With r²SCAN, we obtain for Ag2 La1 (P6/mmm, hexagonal) an orbital-resolved DOS at EF for La 5d (eV⁻¹ per La atom) of 1.40, an orbital-resolved DOS at EF for La 4f (eV⁻¹ per La atom) of 0.16 and an orbital-resolved DOS at EF for Ag 4d (eV⁻¹ per Ag atom) of 0.041.

Calculations on Ca2Zn7In (P-4m2) with r²SCAN yield an orbital-resolved DOS at EF for Ca 3d (eV⁻¹ per Ca atom) of 0.61, an orbital-resolved DOS at EF for Zn 3d (eV⁻¹ per Zn atom) of 0.008, an orbital-resolved DOS at EF for In 5s (eV⁻¹ per In atom) of 0.045 and an orbital-resolved DOS at EF for In 5p (eV⁻¹ per In atom) of 0.53.